Simulation summary

When I6 Na2 Pb1 Sr1 [R3] is calculated with DFT (PBEsol), the static permittivity is 9.
We ran DFT (PBEsol) on In1 N2 Sc1 [P4/nmm] (remark: without LO-TO splitting) and found that its top optical phonon is 588 cm-1.
We ran DFT (PBEsol) on Cu1 In1 Sn1 [P4/nmm] and found that its bulk modulus is 71 GPa.
When Cd3 Hg2 Se4 Te1 [Cm] is calculated with MACE-MPA-0 (machine-learned potential), the energy of formation is -0.4 eV/atom.
We ran rVV10 on Br3 Cl1 Cs1 O1 V1 [P1] (remark: doubtful: two programs disagree under rVV10) and found that its hole mass (harmonic mean over directions) is 3.214 m_e.
We ran BEEF-vdW on C1 Hf2 N2 Nb2 [Imm2] and found that its density of states within about 0.2 eV of the Fermi level is 0.406 states/eV per atom.
When Cu3 Hf2 Rh1 [P4mm] (P = 16 GPa) is calculated with r2SCAN meta-GGA, the lowest optical phonon at the zone centre (negative if imaginary) is 87.53 cm⁻¹.
When Hf1 Ni2 Zr1 [Amm2] is calculated with DFT (PBEsol), the Poisson's ratio (Hill average) is 0.387, the longitudinal speed of sound in a polycrystal is 4.561 km/s, the transverse speed of sound in a polycrystal is 1.960 km/s and the elastic Debye temperature is 262.0 K.
When Cd1 Cu1 La2 Si2 [P-6m2] is calculated with DFT-LDA, the density of states within about 0.2 eV of the Fermi level is 0.818 states/eV per atom.
We ran HSE06 hybrid DFT on Al1 As1 H1 Na1 [P63mc] (using the NaAlPH cell parameters) and found that its calculated smallest direct gap is 3.768 eV.
We ran DFT (PBEsol) on Ag2 Ba1 In1 Sn1 [I-4m2] and found that its volume is 26 Å³/atom.
When Al1 Ga1 In2 P2 Sb2 [Pm] is calculated with HSE06 hybrid DFT, the volume is 27 Å³/atom.